Ni6Al3Si in P21/m was studied in r²SCAN, where its volume-normalised absorption cross-section of a small spherical particle in water over 400–700 nm equals 24 μm²/μm³ and its volume-normalised absorption cross-section of a small spherical particle in water over 700–1350 nm equals 7.1 μm²/μm³.